crystal  symmetry  functional  remark  V/N [Å³/atom]
CuAg<sub>2</sub>Mo<sub>2</sub>  I4mm, tetragonal  EAM (force field)  doubtful: it relaxed to a cell whose proportions differ from the given one's by over 8%  16.4
TaHfB<sub>4</sub>  Pmmm, orthorhombic  HSE06  -  9.4